formula  space group  functional  result
Hf5Ge4  #62  r2SCAN  elongation of the equilibrium morphology 1.02; degree of flatness of the equilibrium particle shape 1.06; Wulff area fraction of the main facet family 17 %; weighted surface energy of the Wulff shape 1.748 J/m²; formation energy of a 5 nm nanoparticle -0.508 eV per atom; particle sphericity from the Wulff construction 0.96
LiNiIn4  #140  r2SCAN+rVV10  elongation of the equilibrium morphology 1; degree of flatness of the equilibrium particle shape 1.05; Wulff area fraction of the main facet family 25 %; weighted surface energy of the Wulff shape 0.85 J/m²; formation energy of a 5 nm nanoparticle -0.066 eV per atom; particle sphericity from the Wulff construction 0.98
Mn13Fe3  #38  r2SCAN  elongation of the equilibrium morphology 1.01; degree of flatness of the equilibrium particle shape 1.03; weighted surface energy of the Wulff shape 1.771 J/m²; formation energy of a 5 nm nanoparticle 0.233 eV per atom; particle sphericity from the Wulff construction 0.95
LaNiAl4  #51  r2SCAN  elongation of the equilibrium morphology 1.01; degree of flatness of the equilibrium particle shape 1.2; Wulff area fraction of the main facet family 36 %; weighted surface energy of the Wulff shape 1.078 J/m²; formation energy of a 5 nm nanoparticle -0.348 eV per atom; particle sphericity from the Wulff construction 0.94
HfZrC  #12  r2SCAN  elongation of the equilibrium morphology 1; degree of flatness of the equilibrium particle shape 1.299; weighted surface energy of the Wulff shape 1.93 J/m²; formation energy of a 5 nm nanoparticle -0.445 eV per atom; particle sphericity from the Wulff construction 0.87
LaFeIrSi2  #119  r2SCAN  elongation of the equilibrium morphology 1; degree of flatness of the equilibrium particle shape 1.275; Wulff area fraction of the main facet family 41 %; weighted surface energy of the Wulff shape 1.53 J/m²; formation energy of a 5 nm nanoparticle -0.591 eV per atom; particle sphericity from the Wulff construction 0.95
Sc3SiTe2  #12  r2SCAN  elongation of the equilibrium morphology 1.01; degree of flatness of the equilibrium particle shape 1.001; Wulff area fraction of the main facet family 67 %; weighted surface energy of the Wulff shape 0.57 J/m²; formation energy of a 5 nm nanoparticle -1.071 eV per atom; particle sphericity from the Wulff construction 0.81
EuGaSi  P-6m2  r2SCAN  elongation of the equilibrium morphology 1; degree of flatness of the equilibrium particle shape 1.03; Wulff area fraction of the main facet family 94 %; weighted surface energy of the Wulff shape 0.867 J/m²; formation energy of a 5 nm nanoparticle -0.485 eV per atom; particle sphericity from the Wulff construction 0.90